Calculated properties

At the r²SCAN+rVV10 level, the reaction Br(g) → Br(surface) on initially clean Cu(111) after adsorption of 18.2 Br atoms per nm² (simulation cell with a 0.66 nm² cross-section parallel to the surface) (remark: this method missed its lab check; a rebuilt layer, which a real surface needn't reach) shows an integral reaction energy at this coverage, averaged from zero coverage of -2.33 eV.